DFT results

Task: estimate the PBE result for MoReS4 [No. 8].
Answer: DOS near E_F (about ±0.2 eV) 0.439 states/eV per atom